Computed values

Hf9Mo4Ge (P63/mmc), (10-11) surface / r²SCAN / γ_surf 2.3 J/m^2
CsCuThSe₂S (Cmcm), (010) surface plane / r²SCAN / γ_surf 0.2 J/m^2
HfTiO₄ (P2/c), (110) surface plane / r²SCAN+U / γ_surf 1.4 J/m^2
LuNi₄As₂ (P4₂/mnm), (110) surface plane, spin-restricted / r²SCAN / γ_surf 1.6 J/m^2
Sm₃ReO₈ (P2₁/c), (102̄) surface plane / r²SCAN / γ_surf 0.9 J/m^2
MgNiPdIn (F4̄3m), (331) surface plane, spin-restricted / r²SCAN / γ_surf 1.3 J/m^2
CsInS₂ (C2/c), (001) surface plane / r²SCAN / γ_surf 0.2 J/m^2
Cs2PtTe2 (Immm), (100) surface / r²SCAN+rVV10 / γ_surf 0.5 J/m^2